According to SevenNet-l3i5 (machine-learned potential), trigonal CoPd6Zn [P-3m1] (2 + 2 superlattice) has a B_0 of 173 GPa.
According to PET-OMAD-S (machine-learned potential), orthorhombic Al2Ca2Ga2GeSn [Cmmm] (1 + 1 superlattice) has a B_0 of 53 GPa.
According to HSE, orthorhombic CoMoRhTa [Pmmm] has a B_0 of 268 GPa.
At the PET-OMat-S (machine-learned potential) level, hexagonal FeP2W [P63/mmc] shows a B_0 of 182 GPa.